Relaxed structures from a DFT study of an ordered monolayer of the phosphonic acid C12H24F3O3P (R-PO(OH)2 → RPO3H* + ½ H2, R = 12,12,12-trifluorododecyl) on bare Ir(111)

They can include metastable forms, forms that only their symmetry keeps from distorting, and reference structures, such as a clean host or a free molecule. Many lattices were held, and may come from another functional. Learned potentials proposed many of the starting structures, and made any amorphous part.

A slab (12 C, 3 F, 23 H, 20 Ir, 3 O and 1 P atoms), relaxed in rev-vdW-DF2 with the first 10 atoms held:
62
Lattice="-6.7773 2.3477 0 0 -4.6954 0 0 0 42" pbc="T T F"
Ir -2.711 -3.13 1
Ir 0 -3.13 1
Ir -4.066 -0.783 1
Ir -1.355 -0.783 1
Ir -5.422 1.565 1
Ir -1.355 -3.913 3.213
Ir -5.422 -1.565 3.213
Ir -2.711 -1.565 3.213
Ir 0 -1.565 3.213
Ir -4.066 0.782 3.213
Ir -4.056 -2.349 5.42
Ir -1.363 -2.346 5.444
Ir -5.422 0.001 5.403
Ir -0.011 -0.003 5.426
Ir -2.699 0.007 5.469
Ir -6.745 -0.782 7.602
Ir -4.103 -0.772 7.598
Ir -5.425 1.561 7.597
Ir -2.738 -3.125 7.667
Ir -1.339 -0.774 7.674
O -2.896 -2.917 9.784
O -1.269 -0.883 9.842
H -0.754 -4.122 10.445
P -1.767 -2.184 10.522
O -0.539 -3.176 10.743
H -3.533 -0.013 11.381
H -4.482 -1.468 11.675
C -2.369 -1.692 12.141
C -3.658 -0.857 12.084
H -1.55 -1.119 12.614
H -2.51 -2.607 12.745
H -5.236 1.333 12.806
H -6.152 -0.129 13.177
C -4.021 -0.333 13.475
C -5.306 0.493 13.525
H -3.181 0.278 13.862
H -4.113 -1.186 14.177
H -0.086 -4.365 14.319
H -0.96 -1.149 14.748
C -5.59 1.032 14.928
C -0.106 -0.509 15.044
H -4.739 -3.033 15.255
H -5.626 0.187 15.644
H -1.631 -3.006 15.89
H -2.503 0.192 16.243
C -0.354 0.03 16.451
C -1.656 -3.873 16.58
H -6.282 -1.681 16.76
H -0.368 -0.814 17.167
H -3.209 -1.713 17.485
H -4.076 -3.236 17.754
C -1.93 -3.385 18.002
C -3.245 -2.614 18.125
H -1.09 -2.754 18.349
H -1.95 0.44 18.685
F -5.048 -0.485 18.893
F -5.908 -2.393 19.557
C -3.522 -2.202 19.572
C -4.86 -1.538 19.763
H -2.753 -1.5 19.937
H -3.509 -3.078 20.242
F -5.008 -1.027 21.022
